| Compound | System | Method | WBI of the Al–P bond to the leaving group | Intrinsic atomic orbital partial charge on the central aluminum atom [e] | q<sub>IAO</sub>(leaving P) [e] |
|---|---|---|---|---|---|
| the transition state in the aqueous cleavage of the Al-P bond of Al(OH)2(H2O)-PH2 (a cluster model of AlP) by water | 3 further explicit waters, in pure water, hydrolysis; at this point: Al-P breaks and H transfer | ωB97M-V/SMD//B3LYP-D4 | 0.24 | 1.50 | -0.64 |